DFT results

At the r²SCAN level, Ru5 V6 W1 (Cmmm) (remark: metallic, and in good metals electrons carry most of the heat) shows a B/G of 2.22, a compressional wave velocity of 6.35 km s⁻¹, a sound velocity vT (shear mode) of 3.37 km s⁻¹, a mean sound velocity vm of 3.77 km s⁻¹, a Debye temperature of 470 K and a κL,min of 1.3 W m-1 K-1.

At the r2SCAN+rVV10 level, Ge1 Te2 Y3 (Immm) (remark: metallic, and in good metals electrons carry most of the heat) shows a B/G of 1.59, a compressional wave velocity of 4.58 km s⁻¹, a sound velocity vT (shear mode) of 2.68 km s⁻¹, a mean sound velocity vm of 2.97 km s⁻¹, a Debye temperature of 292 K and a κL,min of 0.60 W m-1 K-1.

According to r²SCAN, Au1 Ti4 Zn1 (P4/mmm) (remark: metallic, and in good metals electrons carry most of the heat) has a B/G of 2.16, a compressional wave velocity of 5.34 km s⁻¹, a sound velocity vT (shear mode) of 2.85 km s⁻¹, a mean sound velocity vm of 3.19 km s⁻¹, a Debye temperature of 373 K and a κL,min of 0.95 W m-1 K-1.

At the r²SCAN level, Ni2 V1 (Cmcm) (remark: metallic, and in good metals electrons carry most of the heat) shows a B/G of 2.47, a compressional wave velocity of 6.43 km s⁻¹, a sound velocity vT (shear mode) of 3.30 km s⁻¹, a mean sound velocity vm of 3.69 km s⁻¹, a Debye temperature of 491 K and a κL,min of 1.4 W m-1 K-1.

According to r²SCAN, Al1 Ge3 Ir4 La2 (P-4m2) (remark: metallic, and in good metals electrons carry most of the heat) has a B/G of 3.33, a compressional wave velocity of 4.39 km s⁻¹, a sound velocity vT (shear mode) of 2.03 km s⁻¹, a mean sound velocity vm of 2.29 km s⁻¹, a Debye temperature of 257 K and a κL,min of 0.67 W m-1 K-1.

At the r²SCAN level, C1 Ca1 La2 (P-3m1) (remark: metallic, and in good metals electrons carry most of the heat) shows a B/G of 3.01, a compressional wave velocity of 3.30 km s⁻¹, a sound velocity vT (shear mode) of 1.58 km s⁻¹, a mean sound velocity vm of 1.78 km s⁻¹, a Debye temperature of 167 K and a κL,min of 0.36 W m-1 K-1.

At the r²SCAN level, Cu2 Sc1 Se3 (C2/m) (remark: metallic, and in good metals electrons carry most of the heat) shows a B/G of 2.31, a compressional wave velocity of 3.71 km s⁻¹, a sound velocity vT (shear mode) of 1.94 km s⁻¹, a mean sound velocity vm of 2.17 km s⁻¹, a Debye temperature of 234 K and a κL,min of 0.56 W m-1 K-1.

At the r²SCAN level, trilithium niobate (Pmn21) shows a B/G of 2.07, a compressional wave velocity of 5.61 km s⁻¹, a sound velocity vT (shear mode) of 3.04 km s⁻¹, a mean sound velocity vm of 3.39 km s⁻¹, a Debye temperature of 452 K and a κL,min of 1.3 W m-1 K-1.